Computed values

With GGA-PBE, we obtain for orthorhombic YVAl₆ [Cmmm] (Amm2 order with 80% unlike pairs) a calculated E_gap of 0.00 eV.